Computed values

[PBEsol on r2SCAN+rVV10 geometries] a free-standing (111) film of 5 cation layers cut from non-polar orthorhombic (Pbcn) HfO2, indexed on a 4.9 × 5.7 × 5.2 Å cell, at +1.5% biaxial strain, bare (remark: not checked against measurements; it may have no barrier to the lower form; only metastable): surface energy (mean of both faces, relative to the equally strained crystal) = 1.4 J/m2, energy relative to the bulk monoclinic (P21/c) phase without strain = 570.5 meV per cation, magnitude of the difference between its faces' vacuum levels = 0.00 eV